crystal, symmetry, functional, density [g/cm³], energy relative to the most stable decomposition products [meV/atom], energy of cohesion [eV/atom]
Na4Ti4SnO12, P3, r2SCAN meta-GGA, 4.11, 28, 5.62